HSE12s gives Au8In [C2/m] (remark: doubtful) a DOS near E_F (about ±0.2 eV) of 0.235 states/eV per atom.

MACE-MPA-0 (machine-learned potential) gives substitutional potassium on the titanium site in antiferrodistortive STO (site fraction 1/8) a substitution energy E_sub of 12.22 eV.

PET-OMat-S (machine-learned potential) gives Sc4BiTe2S [Pmmm] a bulk modulus B of 66 GPa.

DFT-PBEsol gives Al4Ca2Pd5Pt [Cmmm] a ΔH_f of -0.89 eV/atom.

DFT-PBEsol predicts that Sr8TeSe3H8 [C2/m] (remark: doubtful: it relaxed to a cell whose proportions differ from the given one's by over 8%) has a cell volume per atom of 20.1 Å3/atom.

PET-OMat-S (machine-learned potential) gives a neutral aluminum vacancy (site 1 of 6) in Al3As4Ga [P3m1] (64-atom supercell, elemental reference states) a formation enthalpy of 3.59 eV.

PBEsol+DMFT gives CaCoP2Rh [I-4m2] a calculated VBM–CBM gap of 0.00 eV.

PET-OMat-S (machine-learned potential) predicts that substitutional zinc on the tin site in cubic perovskite barium tin oxide (site fraction 1/8) has a substitution energy E_sub of 3.90 eV.